Computed values

RbYCr2O6 (P4/mmm)
functional: PBE
net magnetic moment μ: 0.40 μB per atom

defect chalcopyrite CdAl2S4 (I-4), -1.2% biaxial strain in the (110) plane
functional: PBEsol
strain energy Es: 1.835 meV atom⁻¹
mean in-plane normal stress in the tension-positive convention: -1.010 GPa